DFT results

r²SCAN gives Ni4P11 (space group Cm) a volume of 15.3 Å^3/atom. r²SCAN+rVV10, for the best-conducting or the mean polarisation predicts that YBF (space group R-3m) has a photon energy at which the imaginary part of the interband dielectric function reaches 1 (highest-conductivity polarization or polarization average) of 0.89 eV and a lowest plasmon resonance energy (max-conductivity or avg. polarization) of 0.63 eV. r²SCAN predicts that CuZn4P3 (space group Cm) has a formation energy of -0.17 eV/atom. r²SCAN predicts that KCuTe (space group P63/mmc) has a static dielectric constant of 8.9.